Zn7InS8 (Cm, No. 8), near pair by PBEsol -> minimum distance between the two indium atoms 3.956 Å